Computed values

Task: estimate the HSE result for tin substituting for gallium adjacent to a vacancy on the gallium sublattice (Sn_Ga–V_Ga) in hexagonal gallium mononitride (charge -1, spin 1/2, about C1 symmetry, nucleus: Ga with 4 N at 1.92 to 1.95 Å, 1.93 Å from the atom with the most spin) (remark: the isotropic part lacks core polarization).
Answer: smallest-magnitude principal value of the ⁶⁹Ga hyperfine tensor -90.8 MHz, ⁶⁹Ga principal hyperfine coupling constant (second largest in magnitude) -98.6 MHz and ⁶⁹Ga principal hyperfine coupling constant (largest in magnitude) -102 MHz

Task: estimate the HSE result for carbon substituting for oxygen (C_O) in beta-gallium sesquioxide (charge +1, spin 1/2, on the O site with 3 Ga at a mean 1.87 Å, about Cs symmetry, nucleus: Ga with 5 O at 1.90 to 2.07 Å, 2.99 Å from the atom with the most spin) (remark: this charge is never the stable one; the isotropic part lacks core polarization).
Answer: smallest-magnitude principal value of the ⁶⁹Ga hyperfine tensor 28.9 MHz, ⁶⁹Ga principal hyperfine coupling constant (second largest in magnitude) 29.1 MHz and ⁶⁹Ga principal hyperfine coupling constant (largest in magnitude) 34.9 MHz

Task: estimate the HSE result for magnesium substituting for zinc adjacent to a fluorine interstitial defect (Mg_Zn–F_i) in InGaZnO4 (indium gallium zinc oxide) [P2/m] (Ga and Zn ordered in rows, charge 0, spin 1/2, about C1 symmetry, nucleus: Ga with 4 O at 1.81 to 1.86 Å, 1.81 Å from the atom with the most spin) (remark: a lower, rearranged state exists; the isotropic part lacks core polarization).
Answer: smallest-magnitude principal value of the ⁶⁹Ga hyperfine tensor -80.1 MHz, ⁶⁹Ga principal hyperfine coupling constant (second largest in magnitude) -81.2 MHz and ⁶⁹Ga principal hyperfine coupling constant (largest in magnitude) -81.9 MHz